DFT results

| Formula | Symmetry | Method | Result |
|---|---|---|---|
| KSrRhH6 | F-43m | GGA-PBEsol | Voigt-Reuss-Hill Poisson ratio ν_VRH 0.262; aggregate compressional wave velocity V_P 4.238 km s⁻¹; shear sound speed (polycrystalline) 2.405 km s⁻¹; θ_D from elastic constants 343.0 K |
| AlO6Pb2Ta | Fm-3m | vdW-DF2 | Voigt-Reuss-Hill Poisson ratio ν_VRH 0.283; aggregate compressional wave velocity V_P 5.408 km s⁻¹; shear sound speed (polycrystalline) 2.976 km s⁻¹; θ_D from elastic constants 419.9 K |
| Cs3FO4S | P-43m | vdW-DF2 | Voigt-Reuss-Hill Poisson ratio ν_VRH 0.326; aggregate compressional wave velocity V_P 3.521 km s⁻¹; shear sound speed (polycrystalline) 1.791 km s⁻¹; θ_D from elastic constants 208.7 K |
| MgZrIrCo | F-43m | HSE12 | Voigt-Reuss-Hill Poisson ratio ν_VRH 0.241; aggregate compressional wave velocity V_P 5.672 km s⁻¹; shear sound speed (polycrystalline) 3.312 km s⁻¹; θ_D from elastic constants 440.6 K |
| La3GaO | Pm-3m | r2SCAN meta-GGA | Voigt-Reuss-Hill Poisson ratio ν_VRH 0.271; aggregate compressional wave velocity V_P 4.335 km s⁻¹; shear sound speed (polycrystalline) 2.428 km s⁻¹; θ_D from elastic constants 274.9 K |
| CoMo3 | Cmmm | GGA-PBEsol | Voigt-Reuss-Hill Poisson ratio ν_VRH 0.339; aggregate compressional wave velocity V_P 6.316 km s⁻¹; shear sound speed (polycrystalline) 3.119 km s⁻¹; θ_D from elastic constants 432.7 K |
| AlH6Rb3 | Fm-3m | GGA-PBEsol | Voigt-Reuss-Hill Poisson ratio ν_VRH 0.319; aggregate compressional wave velocity V_P 3.480 km s⁻¹; shear sound speed (polycrystalline) 1.793 km s⁻¹; θ_D from elastic constants 234.0 K |
| CMgY3 | Pm-3m | r2SCAN meta-GGA | Voigt-Reuss-Hill Poisson ratio ν_VRH 0.270; aggregate compressional wave velocity V_P 5.399 km s⁻¹; shear sound speed (polycrystalline) 3.032 km s⁻¹; θ_D from elastic constants 344.0 K |
| Pt2AgZn | Pmmm | GGA-PBEsol | Voigt-Reuss-Hill Poisson ratio ν_VRH 0.385; aggregate compressional wave velocity V_P 4.063 km s⁻¹; shear sound speed (polycrystalline) 1.758 km s⁻¹; θ_D from elastic constants 240.3 K |
| Ca2AuAs | Fm-3m | r2SCAN meta-GGA | Voigt-Reuss-Hill Poisson ratio ν_VRH 0.252; aggregate compressional wave velocity V_P 4.030 km s⁻¹; shear sound speed (polycrystalline) 2.319 km s⁻¹; θ_D from elastic constants 267.2 K |
| HfOTi2 | Cmmm | GGA-PBEsol | Voigt-Reuss-Hill Poisson ratio ν_VRH 0.243; aggregate compressional wave velocity V_P 5.892 km s⁻¹; shear sound speed (polycrystalline) 3.433 km s⁻¹; θ_D from elastic constants 468.6 K |
| barium hexafluorotitanate | Fm-3m | vdW-DF-cx | Voigt-Reuss-Hill Poisson ratio ν_VRH 0.357 |